First-principles data

With r2SCAN+U, we obtain for VAsO4 (space group Cmcm, #63) a formation energy of -1.92 eV per atom.
Calculations on MgBe2H6 (space group C2/c, #15) with r²SCAN yield a volume of 8.7 Å³ per atom.
Calculations on K3Zn2Fe2S6 (space group C2/m, #12) with r²SCAN yield a magnetic moment of 0.00 μB per atom.
Calculations on SrCaVN3 (space group C2/c, #15) (spin polarization neglected) with r²SCAN yield a volume of 14.9 Å³ per atom.
With r²SCAN, we obtain for NaNi(SO4)F (space group C2/c, #15) a volume of 11.3 Å³ per atom.
Calculations on BeB7 (space group C2/m) with r2SCAN+rVV10 yield a volume of 7.3 Å³ per atom.
Calculations on K7TbTe2 (space group R-3m, #166) with r2SCAN+rVV10 yield a volume of 56.7 Å³ per atom.
With r2SCAN+U, we obtain for Cd2VTcO6 (space group P2_1/c, #14) a volume of 11.1 Å³ per atom.